First-principles data

Compound	Space group	Case	Method	Remark	Result
3R beta-CuCNS	-	vanadium-on-Cu substitution, dopant: V, 12.5%	r2SCAN	-	total magnetic moment per cell 4 Bohr magnetons
Li3H3N2	Pm, #6	S-on-N substitution (4-fold site), 1 of 8 replaced	mBJ	doubtful	total magnetic moment per cell 1 Bohr magnetons
FeIn2Se4	I-42m, #121	Li-on-Fe substitution, 1 of 5 replaced	HSE12s	-	total magnetic moment per cell 15 Bohr magnetons; maximum local spin moment 3.624 Bohr magnetons
Sn2PtS3Se3	P3m1, #156	Sb-on-Sn substitution (site 2 of 2), 1 of 8 replaced	LDA	doubtful: the moment doesn't fit the electron count, so bands are partly filled on this k-mesh	total magnetic moment per cell 0.550 Bohr magnetons; maximum local spin moment 0.063 Bohr magnetons
Sb2SeTe2	-	neutral Te antisite on the Sb site (next to 2 Se and 4 Te) in a sheet, calculated in a cell of 20 atoms	LDA	doubtful	total magnetic moment per cell 0.000 Bohr magnetons; maximum local spin moment 0.000 Bohr magnetons
chalcopyrite CuAlS2	I-42d, #122	Hg-on-Cu substitution, dopant: Hg, 6.25%	r2SCAN	-	total magnetic moment per cell 1 Bohr magnetons; maximum local spin moment 0.274 Bohr magnetons
ZnMoO4	P21/c	V substituting for Mo, 1 in 4	PBEsol+U	-	total magnetic moment per cell 1 Bohr magnetons; maximum local spin moment 0.228 Bohr magnetons
LiLa2CuO2S2	P-4m2, #115	neutral missing Cu atom, calculated in a cell of 32 atoms	PBEsol	doubtful	total magnetic moment per cell 0.006 Bohr magnetons; maximum local spin moment 0.001 Bohr magnetons
tetragonal zircon BiVO4	I41/amd	Zr substituting for Bi, 1 in 6	EV93	-	total magnetic moment per cell 1.002 Bohr magnetons; maximum local spin moment 0.213 Bohr magnetons
zinc-blende SiC	-	Li-on-Si substitution, 1 of 27 replaced	TASK	-	total magnetic moment per cell 3 Bohr magnetons; maximum local spin moment 0.207 Bohr magnetons
AlB2-type ScB2	-	Mn-on-Sc substitution, 1 of 8 replaced	PBEsol	doubtful	total magnetic moment per cell 0.547 Bohr magnetons
wolframite-type ScTaO4	-	Cr-on-Sc substitution, 1 of 4 replaced	PBEsol	-	total magnetic moment per cell 3 Bohr magnetons; maximum local spin moment 2.487 Bohr magnetons
akimotoite (MgSiO3)	-	As-on-Mg substitution, 1 of 8 replaced	PBEsol	-	total magnetic moment per cell 1 Bohr magnetons; maximum local spin moment 0.314 Bohr magnetons
Ba2IrZnO6	Fm-3m, #225	S-on-O substitution, dopant: S, 16.7%	r2SCAN	not the ground state	total magnetic moment per cell 3 Bohr magnetons; maximum local spin moment 1.148 Bohr magnetons
BaCu2GeS4	P3121	neutral H interstitial, 24-atom cell	BEEF-vdW	-	total magnetic moment per cell 0.918 Bohr magnetons; maximum local spin moment 0.170 Bohr magnetons
LiMnSb	P4/nmm, #129	Se-on-Sb substitution, 1 of 8 replaced	r2SCAN	doubtful	total magnetic moment per cell 0.000 Bohr magnetons; maximum local spin moment 4.307 Bohr magnetons